Computed values

r²SCAN run on HoRh2P2 [P-3m1] finished: theoretical density = 8.51 g/cm3, energy relative to the most stable decomposition products = 21 meV per atom, DOS at the Fermi level = 0.46 per eV per atom
r2SCAN+rVV10 run on SiH2S [Amm2] finished: theoretical density = 1.65 g/cm3, energy relative to the most stable decomposition products = 11 meV per atom, cohesive energy Ec = 3.43 eV/atom
r²SCAN run on Pt2Ir [P-3m1], nonmagnetic calculation finished: theoretical density = 21.61 g/cm3, cohesive energy Ec = 6.10 eV/atom, DOS at the Fermi level = 1.444 per eV per atom
r2SCAN+rVV10 run on Al2HgS4 [I-42m] finished: theoretical density = 4.12 g/cm3, energy relative to the most stable decomposition products = 22 meV per atom, cohesive energy Ec = 3.90 eV/atom [observed: Al2HgS4 (tetragonal, chalcopyrite type, I-4): density = 4.11 g/cm³ (X-ray density)]
r²SCAN run on CaO2 [C2/c] finished: theoretical density = 3.24 g/cm3, energy relative to the most stable decomposition products = -5 meV per atom, cohesive energy Ec = 4.75 eV/atom [observed: CaO2 (I4/mmm): density = 3.23 g/cm³]
GGA-PBEsol run on Ga5Ti8N4 [P-6m2] finished: theoretical density = 5.91 g/cm3, energy relative to the most stable decomposition products = 14 meV per atom, DOS at the Fermi level = 0.42 per eV per atom
r²SCAN run on HgLi2SiO4 [Pc] finished: theoretical density = 5.57 g/cm3, energy relative to the most stable decomposition products = 36 meV per atom, cohesive energy Ec = 4.57 eV/atom
r²SCAN run on W2MoGaSi5 [C2] finished: theoretical density = 9.13 g/cm3, energy relative to the most stable decomposition products = 42 meV per atom, cohesive energy Ec = 5.59 eV/atom, DOS at the Fermi level = 0.26 per eV per atom
r2SCAN+rVV10 run on Be5Sb2Te4 [I-4m2] finished: theoretical density = 5.17 g/cm3, energy relative to the most stable decomposition products = 17 meV per atom, cohesive energy Ec = 3.50 eV/atom
r²SCAN run on Sr2Nb2SiO7 [Pca21] finished: theoretical density = 5.15 g/cm3, energy relative to the most stable decomposition products = 22 meV per atom, cohesive energy Ec = 6.44 eV/atom
r²SCAN run on Si5O25As6 [P-31c] finished: theoretical density = 3.41 g/cm3, energy relative to the most stable decomposition products = 54 meV per atom, cohesive energy Ec = 5.01 eV/atom
r²SCAN run on Ba8Sr7Ca8GdTaMo7O48 [P1] finished: theoretical density = 5.53 g/cm3, energy relative to the most stable decomposition products = 22 meV per atom, cohesive energy Ec = 5.90 eV/atom
r²SCAN run on Mg2SrN2 [P-3m1] finished: theoretical density = 3.80 g/cm3, cohesive energy Ec = 3.83 eV/atom
r²SCAN run on Ru4HgAg3O12 [R3m] finished: theoretical density = 7.17 g/cm3, energy relative to the most stable decomposition products = 40 meV per atom, cohesive energy Ec = 4.21 eV/atom, DOS at the Fermi level = 0.07 per eV per atom
r2SCAN+rVV10 run on Li2TeO4 (lithium tellurate) [P21/c], nonmagnetic calculation finished: theoretical density = 4.73 g/cm3, cohesive energy Ec = 4.16 eV/atom [observed: Li2TeO4 (tetragonal, distorted inverse spinel, P4122): density = 4.48 g/cm³ (measured density)]
r²SCAN run on alpha-boron oxide [P3121] finished: theoretical density = 2.52 g/cm3, energy relative to the most stable decomposition products = -1284 meV per atom, cohesive energy Ec = 6.72 eV/atom [observed: density = 2.56 g/cm³ (B2O3-I (hexagonal)), cohesive energy = 6.4718 eV per atom (hexagonal, 0 K)]
r²SCAN run on ordered Ta0.8Nb0.2Re [R-3m] finished: theoretical density = 17.92 g/cm3, energy relative to the most stable decomposition products = 0 meV per atom, cohesive energy Ec = 8.07 eV/atom, DOS at the Fermi level = 0.22 per eV per atom
r²SCAN run on V6Cd3C4 [P-31m] finished: theoretical density = 7.07 g/cm3, energy relative to the most stable decomposition products = 28 meV per atom, cohesive energy Ec = 5.18 eV/atom, DOS at the Fermi level = 0.46 per eV per atom
r²SCAN run on MoSc2C2Cl [P-3m1] finished: theoretical density = 4.99 g/cm3, cohesive energy Ec = 6.01 eV/atom, DOS at the Fermi level = 0.285 per eV per atom
r²SCAN run on Ag4Ti5 [P4/nmm] finished: theoretical density = 7.23 g/cm3, energy relative to the most stable decomposition products = 0 meV per atom, cohesive energy Ec = 3.93 eV/atom, DOS at the Fermi level = 0.48 per eV per atom
r²SCAN run on Nb5Ge2Sb [I4/mcm] finished: theoretical density = 8.62 g/cm3, energy relative to the most stable decomposition products = 29 meV per atom, cohesive energy Ec = 5.75 eV/atom, DOS at the Fermi level = 0.52 per eV per atom
r²SCAN run on ReMo2Ba2CsO12 [C2/c] finished: theoretical density = 5.01 g/cm3, energy relative to the most stable decomposition products = 16 meV per atom, cohesive energy Ec = 5.71 eV/atom
r2SCAN+rVV10 run on 2H-NbSe2 [P63/mmc] finished: theoretical density = 6.20 g/cm3, energy relative to the most stable decomposition products = -49 meV per atom, cohesive energy Ec = 5.04 eV/atom, DOS at the Fermi level = 0.34 per eV per atom [observed: density = 6.3 g/cm³]
r2SCAN+U run on SrNiO3 (strontium nickelate) [R-3m] finished: theoretical density = 5.58 g/cm3, energy relative to the most stable decomposition products = 63 meV per atom